r²SCAN run on Cu (Fm-3m), interstitial O paired with Rh substituting for Cu, 108-site supercell, 3.06 Å apart, sharing 3 host neighbours, O beside 6 Cu finished: V_rel(pair) − ΣV_rel(isolated defects) = -0.4 Å³, greatest distance moved by a host atom = 0.21 Å, Rh Bader charge = -0.41 e, shortest rhodium-copper distance = 2.55 Å, off-centre shift of rhodium relative to its lattice site = 0.02 Å, O Bader charge = -1.13 e